gas-phase reaction Sc(Me-amd)3 → Sc(Me-amd)2(CH3) + CH3NCNCH3, Me-amd: N,N'-dimethylacetamidinate
functional: PBE0-D3(BJ)
remark: the same calculation in ωB97M-V missed its lab check on main-group barriers; the saddle lies below the separated products; a bond opens before this saddle, over an unknown barrier
Eyring activation entropy at 298 K and 1 bar (single step): 19 J/(mol K)

gas-phase abstraction Sc(Me-amd)3 + H → Sc(CH3NC(CH2)NCH3)(Me-amd)2 + H2, Me-amd: N,N'-dimethylacetamidinate
functional: ωB97X-D3(BJ)
molar activation entropy from infinitely separated reactants along the doublet reaction path at 1 bar and 298 K: -97.3 J/(mol K)
ΔZPE‡ (doublet, relative to separated reactants): -5.8 kJ mol⁻¹

bimolecular gas-phase abstraction step CF3 + SiH2I2 → CHF3 + SiHI2
functional: ωB97X-D3(BJ)
molar activation entropy from infinitely separated reactants along the doublet reaction path at 1 bar and 298 K: -135.1 J/(mol K)
ΔZPE‡ (doublet, relative to separated reactants): -7.3 kJ mol⁻¹

the gas-phase protolysis ReF6 + H2O2 → Re(OOH)F5 + HF
functional: ωB97X-D3(BJ)
molar activation entropy from infinitely separated reactants along the doublet reaction path at 1 bar and 298 K: -163.9 J/(mol K)
ΔZPE‡ (doublet, relative to separated reactants): 3.9 kJ mol⁻¹

abstraction reaction Ni(dmap)2 + CH3 -> Ni(CH3N(CH3)CH2CH(CH2)O)(dmap) + CH4 (gas phase), dmap: 1-dimethylamino-2-propoxide
functional: ωB97X-D3(BJ)
molar activation entropy from infinitely separated reactants along the doublet reaction path at 1 bar and 298 K: -129.7 J/(mol K)
ΔZPE‡ (doublet, relative to separated reactants): -3.9 kJ mol⁻¹

reaction of Ti(OH)3F with H2O to form Ti(OH)4 and HF in the gas phase
functional: ωB97X-D3(BJ)
activation entropy at 298 K and 1 bar relative to the separated reactants on the singlet surface: -157.8 J/(mol K)
ΔE_ZPE (singlet TS minus separated reactants): 2.4 kJ mol⁻¹

gas-phase oxidative addition Ir(MeC(NMe)2)(CO)2 + SiH2Cl2 → Ir(MeC(NMe)2)(SiH2Cl)Cl(CO)2, Me-amd: N,N'-dimethylacetamidinate
functional: ωB97X-D3(BJ)
activation entropy at 298 K and 1 bar relative to the separated reactants on the singlet surface: -192.7 J/(mol K)
ΔE_ZPE (singlet TS minus separated reactants): 3.3 kJ mol⁻¹

the gas-phase protolysis Rh(CH2CHCH2)3 + CH3CH2OH → Rh(CH2CHCH2)2(CH3CH2O) + CH3CHCH2
functional: ωB97X-D3(BJ)
activation entropy at 298 K and 1 bar relative to the separated reactants on the singlet surface: -185.9 J/(mol K)
ΔE_ZPE (singlet TS minus separated reactants): -6.7 kJ mol⁻¹

homogeneous gas-phase step Rh(Me-amd)(CO)2 + O ⟶ Rh(CH3NC(CH2)NCH3)(CO)2 + OH, with Me-amd = N,N'-dimethylacetamidinate, Me-amd: N,N'-dimethylacetamidinate
functional: ωB97X-D3(BJ)
transition-state entropy relative to the separated reactants at 298 K and 1 bar for the triplet pathway: -162.4 J/(mol K)
ZPE term in the triplet-channel enthalpy barrier referenced to infinitely separated reactants: -9.1 kJ mol⁻¹

reaction of Sn(OH)3Cl with H2O to form Sn(OH)4 and HCl in the gas phase
functional: ωB97X-D3(BJ)
activation entropy at 298 K and 1 bar relative to the separated reactants on the singlet surface: -167.9 J/(mol K)
ΔE_ZPE (singlet TS minus separated reactants): -1.3 kJ mol⁻¹

RhCl3 + CH3CH2I → Rh(C2H5)Cl3I (gas phase, oxidative addition)
functional: ωB97X-D3(BJ)
remark: a ground state's spin is unsure
activation entropy at 298 K and 1 bar relative to the separated reactants on the singlet surface: -182.9 J/(mol K)
ΔE_ZPE (singlet TS minus separated reactants): -1.7 kJ mol⁻¹

gas-phase silylation MoH2Cp2 + Si2Cl6 → MoH(SiCl3)Cp2 + SiHCl3
functional: ωB97X-D3(BJ)
activation entropy at 298 K and 1 bar relative to the separated reactants on the singlet surface: -198.5 J/(mol K)
ΔE_ZPE (singlet TS minus separated reactants): 3.1 kJ mol⁻¹

gas-phase abstraction Rh(MeCp)(chd) + NH2 → Rh(cyclo[C(CH2)CHCHCHCH])(chd) + NH3, chd: 1,3-cyclohexadiene
functional: ωB97X-D3(BJ)
molar activation entropy from infinitely separated reactants along the doublet reaction path at 1 bar and 298 K: -148.5 J/(mol K)
ΔZPE‡ (doublet, relative to separated reactants): -1.5 kJ mol⁻¹

reaction of SiCl(CH3)2(OH) with H2O to form SiCl(CH3)(OH)2 and CH4 in the gas phase
functional: ωB97X-D3(BJ)
activation entropy at 298 K and 1 bar relative to the separated reactants on the singlet surface: -170.5 J/(mol K)
ΔE_ZPE (singlet TS minus separated reactants): 2.4 kJ mol⁻¹

gas-phase protonolysis CpNi(NO) + CH3OH → Ni(CH3O)(NO) + CpH
functional: ωB97X-D3(BJ)
remark: spin-contaminated
activation entropy at 298 K and 1 bar relative to the separated reactants on the singlet surface: -135.2 J/(mol K)
ΔE_ZPE (singlet TS minus separated reactants): -11.7 kJ mol⁻¹

the gas-phase protolysis Pt(CH3)2(cod) + CH3CH2OH → Pt(CH3CH2O)(CH3)(cod) + CH4, cod: 1,5-cyclooctadiene
functional: ωB97X-D3(BJ)
activation entropy at 298 K and 1 bar relative to the separated reactants on the singlet surface: -188.4 J/(mol K)
ΔE_ZPE (singlet TS minus separated reactants): -6.4 kJ mol⁻¹

gas-phase silylation reaction MoI4 + SiH2Cl2 → Mo(SiHCl2)I3 + HI
functional: ωB97X-D3(BJ) (ωB97X-V for some structures)
transition-state entropy relative to the separated reactants at 298 K and 1 bar for the triplet pathway: -157.0 J/(mol K)
ZPE term in the triplet-channel enthalpy barrier referenced to infinitely separated reactants: -7.4 kJ mol⁻¹

reaction of InH2Cl with H2 to form InH3 and HCl in the gas phase
functional: ωB97X-D3(BJ)
activation entropy at 298 K and 1 bar relative to the separated reactants on the singlet surface: -111.3 J/(mol K)
ΔE_ZPE (singlet TS minus separated reactants): 5.9 kJ mol⁻¹

the gas-phase protolysis BF(CH3)2 + HF → BF2CH3 + CH4
functional: ωB97X-D3(BJ)
activation entropy at 298 K and 1 bar relative to the separated reactants on the singlet surface: -143.5 J/(mol K)
ΔE_ZPE (singlet TS minus separated reactants): 1.5 kJ mol⁻¹

gas-phase silylation reaction NbBr5 + SiHCl3 → Nb(SiCl3)Br4 + HBr
functional: ωB97X-D3(BJ)
activation entropy at 298 K and 1 bar relative to the separated reactants on the singlet surface: -184.5 J/(mol K)
ΔE_ZPE (singlet TS minus separated reactants): -4.7 kJ mol⁻¹

gas-phase reaction between RuOF4 and HBr yielding the addition product Ru(OH)BrF4
functional: ωB97X-D3(BJ)
remark: spin-contaminated
transition-state entropy relative to the separated reactants at 298 K and 1 bar for the triplet pathway: -124.5 J/(mol K)
ZPE term in the triplet-channel enthalpy barrier referenced to infinitely separated reactants: -6.0 kJ mol⁻¹

gas-phase reaction Hf(MeCp)2(CH3)2 + SiF(OH)(OSiH3)2 → Hf(OSiF(OSiH3)2)(MeCp)(CH3)2 + MeCpH, second reactant: a molecular model of a silanol beside a fluoride; surface modeled: silica; MeCpH: 1-methylcyclopentadiene
functional: ωB97X-D3(BJ)
activation entropy at 298 K and 1 bar relative to the separated reactants on the singlet surface: -225.3 J/(mol K)
ΔE_ZPE (singlet TS minus separated reactants): -9.9 kJ mol⁻¹

gas-phase abstraction MoO2(acac)2 + OH → MoO2(CH3C(O)CHC(CH2)O)(acac) + H2O, acac: acetylacetonate
functional: ωB97X-D3(BJ)
molar activation entropy from infinitely separated reactants along the doublet reaction path at 1 bar and 298 K: -150.8 J/(mol K)
ΔZPE‡ (doublet, relative to separated reactants): -3.7 kJ mol⁻¹

reaction of TaF5 with HBr to form TaBrF4 and HF in the gas phase
functional: ωB97X-D3(BJ)
activation entropy at 298 K and 1 bar relative to the separated reactants on the singlet surface: -140.9 J/(mol K)
ΔE_ZPE (singlet TS minus separated reactants): 0.2 kJ mol⁻¹